DFT results

crystal; space group; system; functional; result
Ti2SiGe; Cmmm; (010) surface, 6.5 Å film; GGA-PBEsol; "mean distance to the nearest neighbour 2.613 Å; distance between the film's outermost nuclei 4.467 Å; shortest distance between two atoms 2.598 Å"
LaNiSi (110); I41md, tetragonal; film thickness 7.3 Å; DFT-LDA; "mean distance to the nearest neighbour 2.447 Å; distance between the film's outermost nuclei 5.583 Å; shortest distance between two atoms 2.213 Å"
CoGeIrSi (001); P21, monoclinic; film thickness 4.8 Å; GGA-PBE; "mean distance to the nearest neighbour 2.397 Å; distance between the film's outermost nuclei 3.170 Å; shortest distance between two atoms 2.372 Å"
carbon; Fmmm, orthorhombic; sheet, layer number N = 1; r²SCAN+rVV10; "mean distance to the nearest neighbour 1.419 Å; height between the outermost atoms 0.000 Å; lattice constant a 2.458 Å"
rock-salt calcia (001); -; film thickness 7.2 Å; GGA-PBEsol; "mean distance to the nearest neighbour 2.349 Å; distance between the film's outermost nuclei 4.712 Å; shortest distance between two atoms 2.341 Å"
CoI2; P-3m1; sheet, 2 layers; rev-vdW-DF2; "mean distance to the nearest neighbour 2.649 Å; height between the outermost atoms 9.197 Å; mean spacing of the layers 6.288 Å"
Cd2SSe; Pmn21; (100) surface, 6.3 Å film; r2SCAN meta-GGA; "mean distance to the nearest neighbour 2.524 Å; distance between the film's outermost nuclei 4.687 Å; shortest distance between two atoms 2.471 Å"
BLaNNi (100); P4/nmm, tetragonal; film thickness 5.6 Å; GGA-PBE; "mean distance to the nearest neighbour 1.839 Å; distance between the film's outermost nuclei 3.659 Å; shortest distance between two atoms 1.372 Å"